Crystal & Space group & Case & Theory & Remark & Result \\
\hline
O interstitial in amorphous In-Zn-O (In:Zn = 1:1) & - & at a site where it rests at charge 0 as a peroxide ion, with O bonded to Zn at 2.08 Å, In at 2.18 Å, and O bonded to Zn at 1.96 Å, In at 2.19 Å, Zn at 2.36 Å & HISS & a learned potential made the glass; not checked against measurements, and a related check on crystals missed; a single hole may be bound too weakly; one site in one model & effective electron correlation energy (U) -1.41 eV \\
gaseous Si2⁺ & - & quartet, cation of: disilicon & ωB97M-V//ωB97X-D3(BJ) & the doublet is spin-contaminated, so the true gap may differ much & doublet–quartet electronic energy gap (E$_D$ − E$_Q$) 0.38 eV \\
AlN & P6$_3$mc, no. 186 & substitutional Si on the Al site at a mixed-type threading dislocation with b = a + c, 1/3⟨11-23⟩ dislocation on (1$\bar{1}$00), line parallel to [0001], energetically preferred core among those found, defect–defect distance along the line 10.0 Å & HSE06 on r²SCAN geometries & the same calculation in r2SCAN missed its lab check in Si; may not be converged with the cell's size & dislocation binding energy of the defect with charge +1, positive if attractive 0.62 eV \\
gaseous 2,4-dimethyl-1,3-pentadiene (Hdmpd) & - & C atom (bonded to H and 2 C), gas phase, single molecule & r²SCAN+rVV10 & - & carbon–hydrogen bond length 1.09 Å; length of the shortest carbon–carbon bond 1.34 Å; C-C bond length (max) 1.46 Å \\
adsorbed C$_2$H$_4$ on Si-terminated TaSi$_2$(10$\bar{1}$2) & - & - & detailed balance with unit sticking on optB88-vdW//rev-vdW-DF2 & the same calculation in rev-vdW-DF2 missed its lab check on binding energies & log10 of the rate constant for desorption in s⁻¹ at 200 °C 7.1; log10 of the rate constant for desorption in s⁻¹ at 300 °C 8.8; log10 of the rate constant for desorption in s⁻¹ at 400 °C 10.0 \\
adsorbed SiCl$_2$ on Si-terminated Mo$_3$Si(110) & - & - & rev-vdW-DF2 & - & adsorption-induced change in zero-point energy 0.04 eV; net Bader charge of the adsorbate -0.29 e; ΔΦ (after minus before adsorption) at one adsorbate per 1.35 nm² 0.23 eV; upper end of the adsorbate's harmonic vibrational spectrum 533 cm⁻¹ \\
diamond cubic Si & Fd-3m & Ge on Si's site next to a vacancy of Si, net spin 1 μB at charge -1 and 0 μB at charge -2, in a metastable form at charge -1 & hybrid DFT (HSE06) & such energies were too low in their lab check & vertical absorption energy for exciting an electron from the defect at charge -2 to the conduction band 0.42 eV; E$_{em}$ for hole capture at q = -2 (vertical, if radiative) 0.72 eV \\
bare Ru(0001) surface & - & reaction HfCp(NMe2)3 → Hf(C5H5)(NMe2)2* + NMe2* (HfCp(NMe2)3 = (cyclopentadienyl)tris(dimethylamido)hafnium) at a full inhibitor layer of acetylacetone (enol) (bound by Hacac → C5H7O2* + ½ H2; 2.5 per nm²), 1.57 nm² surface unit cell & optB88-vdW//r²SCAN+rVV10 & not checked against measurements; the inhibitors move aside, over an unknown barrier & ΔE$_{rxn}$ (separated reactants → adsorbed products) 0.01 eV \\
reaction FeF$_2$(CO)$_3$(g) + e⁻ → FeF(CO)$_3$⁻(g) + F(g) & - & - & ωB97M-V//ωB97X-D3(BJ) & not checked against measurements; spin-contaminated & minimum energy thermochemically required for the reaction at 0 K 2.16 eV \\
amorphous SiO$_2$ with 4.1 OH/nm² & - & reaction O-[C4H12NSi]* + Ta(NMe2)5 → O-Ta(NMe2)4* + [C4H12NSi]NMe2 (Ta(NMe2)5 = pentakis(dimethylamido)tantalum) at a full inhibitor layer of bis(dimethylamino)dimethylsilane (bound by SiMe2(NMe2)2 + H* → SiC4H12N* + C2H7N; 2.1 per nm²), 1.45 nm² surface unit cell & rev-vdW-DF2//r²SCAN+rVV10 & not checked against measurements; one patch of a glass that a learned potential made; the slab has a lower form & ΔE$_{rxn}$ (separated reactants → adsorbed products) 1.47 eV; energy of the separated products relative to the separated reactants 0.35 eV \\
surface reaction CH$_2$(a) → CH(a) + H(a) on the N termination of ε-TaN(10$\bar{1}$1) & - & - & rev-vdW-DF2 & - & C-H bond length in the transition state (breaking bond) 1.66 Å; rigid-slab imaginary frequency at the first-order saddle point, given as a positive number 805 cm⁻¹; q$_{Bader}$(ads) at the TS -1.22 e; ZPE(TS) − ZPE(reactant state) -0.09 eV \\
MgO & - & $\mathrm{Ge_{Mg}}$ center, charge state q = 0 & DFT (r2SCAN) & - & interatomic separation r(Ge-O) for the 6 O atoms closest to Ge 2.23 Å; harmonic germanium–oxygen stretch constant for the 6 closest oxygen atoms 1.1 eV/Å² \\
H-terminated Si$_{0.5}$Ge$_{0.5}$(100)-(2×1) (one H per dimer atom) & - & band of the Si-H stretch of SiH bonded to three Ge (one mode per cell) at the reacting site before the step Si-H* + SiMe3(NMe2) → Si-SiMe3* + HNMe2, 1.2 nm² supercell & DFT (PBEsol) & not checked against measurements; one random arrangement of the alloy & IR intensity per cell from the dynamic dipole normal to the surface 14 km/mol \\
a-ZrSiO$_4$ & - & reaction Zr-O + H2O → Zr-OH + H-O of one molecule with one Zr-O bond, attack at Zr with 8 O nearest neighbors, breaking a typical 1.99 Å bond to O, which has 1 Si and 1 Zr as neighbors and a bond angle of 160° & r²SCAN+rVV10 & this method missed its lab check on reaction energies; a learned potential made the glass; other bonds change too; the search is unsure in glasses with a metal; the attacked bond doesn't fully break & reaction Gibbs energy at 25 °C and 1 bar partial pressure of each gas 1.35 eV; reaction Gibbs energy at 400 °C and 1 bar partial pressure of each gas 2.00 eV; reaction Gibbs energy at 900 °C and 1 bar partial pressure of each gas 2.85 eV \\
amorphous InGaZnO4 & - & O atom (bonded to 3 In and 1 Zn at 2.08 to 2.16 Å), defect-free, quenched sample 3 & LAK on r²SCAN geometries & such values missed their lab check; a learned potential made the glass & oxygen-17 quadrupolar coupling C_Q 1.04 MHz \\
gaseous In(OH2)⁻ & - & triplet, in loosely held pieces, anion of: aquaindium & ωB97X-D3(BJ) & - & In–O interatomic distance 3.734 Å \\
gaseous SnCl4(OMe2) & - & name: tetrachloro(dimethyl ether)tin & PBE0-D3(BJ)//ωB97X-D3(BJ) & not checked against measurements & vertical ionisation energy (VIE) 10.50 eV; adiabatic IP (cation fragments into a weakly bound complex) 9.54 eV; E(neutral) − E(anion) with both at the neutral equilibrium geometry 1.14 eV; adiabatic electron affinity (AEA) with the anion as a loose complex of fragments 2.37 eV; anion vertical detachment energy (anion consists of loosely bound fragments) 3.48 eV \\
monoclinic HfO2 & P21/c & interstitial Ru & DD-RSH-CAM & - & nearest-neighbour Ru–O distance, charge state -2 2.01 Å \\
the gas-phase reaction Ir(iPr-amd)(cod) → Ir(cod) + iPr-amd & - & cod: 1,5-cyclooctadiene, iPr-amd: N,N'-diisopropylacetamidinato & a collision-limit estimate on ωB97M(2)//PBE0-D3(BJ) & not checked against measurements & upper-limit estimate of log10(k$_∞$ / s⁻¹) at T = 200 °C -33.0; upper-limit estimate of log10(k$_∞$ / s⁻¹) at T = 300 °C -23.4; upper-limit estimate of log10(k$_∞$ / s⁻¹) at T = 400 °C -16.7 \\
single Cs atom on unsupported 1H-phase WSe$_2$ monolayer with one W atom removed & - & at the energy maximum along the penetration reaction coordinate & r²SCAN+rVV10 & - & height above the mid-plane of the sheet 0.00 Å; electrons lost by Cs according to Bader charge analysis 0.59 e; Hirshfeld spin population of Cs, N↑ − N↓ 0.04 μ_B; total spin magnetic moment 1 μ_B; minimum Cs–Se separation 3.00 Å; minimum Cs–W separation 3.46 Å \\
the gas-phase dissociative ionization e⁻ + Sc(vinyl)Cl2 → ScCl2⁺ + C2H3 + 2 e⁻ & - & - & r²SCAN-D4//ωB97X-D3(BJ) & not checked against measurements & minimum energy thermochemically required for the reaction at 0 K 10.39 eV \\
second intermediate in the aqueous cleavage of the Ge-Sn bond of GeF3-SnH3 (a cluster model of GeSn) by water & - & 3 further explicit waters, in pure water, associative path; at this point: with the bond broken and a new group on the center & B3LYP-D4/C-PCM & - & distance between the central Ge and the leaving Sn 4.511 Å \\
amorphous oxide of In and Zn in the atomic ratio 5:1 & - & O atom (bonded to 2 In and 2 Zn; 4.00 Å from the defect) at an O vacancy (charge +2; the missing O was bonded to 4 In and 1 Zn; nearest metals Zn at 2.2 Å, In at 2.5 Å, In at 2.6 Å, In at 2.7 Å and In at 2.8 Å) & DFT (r2SCAN) & such values missed their lab check; a learned potential made the glass; the sign means little, as η is near 1 & oxygen-17 quadrupolar coupling C_Q 2.04 MHz; η$_Q$ 0.92 \\
gaseous ZrCl3(acac) & - & name: (acetylacetonato)trichlorozirconium & ωB97X-D3(BJ) & - & stockholder (Hirshfeld) charge on Zr 0.64 e; lowest Hirshfeld (stockholder) charge at any one chlorine centre -0.24 e; most positive chlorine Hirshfeld atomic charge -0.21 e; acac ligand charge (Hirshfeld) 0.01 e \\
BSG dielectric containing four boron atoms per 15 silicon atoms (represented by Si$_{30}$B$_8$O$_{72}$) & - & reaction Si-O + HF → Si-F + H-O of one molecule with one Si-O bond, a single typical 1.63 Å bond between the attacked Si (bound to 4 O) and the leaving O (bound to 2 Si, bond angle 126°) & PBE0-D3(BJ) on r²SCAN+rVV10 geometries & the glass is a bond-switching model; the highest of 2 saddles & calculated gamma-point energy gap of the simulation cell at the TS geometry 8.14 eV \\
polar orthorhombic Hf$_{0.5}$Zr$_{0.5}$O$_2$ (space group Pca2₁) & - & (101) film, +3% biaxial strain, one Hf$_{16}$Zr$_{16}$O$_{64}$ SQS & r²SCAN+rVV10 & - & mean atomic charge of Hf from Bader analysis 2.74 e; mean atomic charge of Zr from Bader analysis 2.69 e; mean atomic charge of O from Bader analysis -1.36 e \\
vacant O site with NH introduced, near the interface of amorphous Al$_2$O$_3$ on amorphous InGaZnO$_4$ & - & 1.5 Å into the a-InGaZnO$_4$ from interface 1 & hybrid DFT (HSE06) & one site in one model & net spin magnetic moment in charge state 0 0.00 μ_B \\
amorphous Al2O3 with 7.2 OH per nm² & - & reaction [C8H17S]* + MoCl5 → Cl* + [C8H17S]MoCl4 at a full inhibitor layer of 1-octanethiol (bound by OctSH + OH* → C8H17S* + H2O; 4.5 per nm²), less one molecule per cell,, 1.11 nm² cell & r²SCAN+rVV10 & not checked against measurements; from a constrained structure, not a true saddle; one patch of a glass that a learned potential made; the slab has a lower form; the true top may be higher & E$_{TS}$ − E(separated reactants) -0.72 eV; reaction barrier from the adsorbed state 0.67 eV \\
wurtzite AlN co-doped with Ca (4.17% of cation sites) and Ta (2.08% of cation sites) & - & 0 GPa, Al$_{45}$Ca$_2$TaN$_{48}$ quasirandom supercell, single configuration, one polar domain & DFT (r2SCAN) & not checked against measurements & e33 1.55 C/m2; e31 -0.58 C/m2; e15 -0.31 C/m2; clamped-film piezoelectric coefficient e$_{31}$,f -1.09 C/m2 \\
amorphous indium gallium zinc oxide with an atomic ratio of In:Ga:Zn = 1:1:2 & - & In atom (bonded to 6 O; 3.93 Å from the defect) at an O vacancy holding one H (charge +1; as H on metal; the missing O was bonded to 3 In and 1 Zn; nearest metals Zn at 1.9 Å, In at 2.2 Å, In at 2.3 Å, In at 2.7 Å and Zn at 3.6 Å) & DFT (r2SCAN) & not checked against measurements; a learned potential made the glass; includes a lasting rearrangement of the glass; without the cell's charged background, about 0.2 eV higher per unit of positive charge; with the core hole its sign may differ & initial-state In 1s binding energy relative to the average for indium in the defect-free film -0.07 eV; ΔE$_B$(In 1s, initial state) with respect to the same site in the defect-free cell 0.21 eV \\
I41/amd TiO$_2$ (anatase) as a freestanding (100) slab 8 cation layers thick & - & 2×1 lateral supercell (A = 72 Å²), top and bottom surfaces each carrying 2 H$_2$O & one-shot HSE06 on r²SCAN+rVV10 orbitals and geometries & not checked against measurements; these methods wrongly put other TiO2 phases below rutile & relative energy (bulk P42/mnm rutile plus free H$_2$O at 0 K taken as zero) 1.9 meV per cation; relative energy of the corresponding bulk phase (bulk rutile, P42/mnm, taken as zero) -90.5 meV per cation \\
the aqueous cleavage of the Al-O bond of Al(OH)2(H2O)-OSi(OH)3 (a cluster model of a silicate of Al) by acid hydrolysis with H3O⁺ & - & 3 further explicit waters, etchant at 1 mol/L, hydrolysis & DLPNO-CCSD(T)/CBS//B3LYP-D4 plus ωB97M-V/SMD solvation & this method missed its lab check; the metal has fewer neighbors than in many solids, so may react far more easily than its film; the metal may hold too few waters; ωB97M-V's barriers on metals are below measured ones; forms with a further bridge, which can be much lower, were left out & Gibbs free energy barrier at 25 °C (largest rise from the reactants or any preceding minimum) 41.5 kJ mol⁻¹; log10 of the pseudo-first-order Eyring rate constant per bond in s⁻¹ at 25 °C and 1 mol/L etchant 5.5 \\